We ran DFT (PBEsol) on Ti$_4$Mo$_4$C$_3$N$_5$ (space group P3m1, trigonal) and found that its average DOS within approximately ±0.4 eV of the Fermi level is 0.498 states/eV per atom.